- Lu4Sc2RhO12 (space group P1): r²SCAN (remark: doubtful) hole effective mass (harmonic mean over directions) 1.964 m₀
- Ti4Ru5Al (space group P4/mmm), ε = +2.4% along [100], all other strain components zero: r²SCAN nearest-neighbor distance averaged over all atoms 2.644 Å, minimum first-shell coordination distance d_min of Ru 2.621 Å, d_max from Ru to its first coordination shell 2.717 Å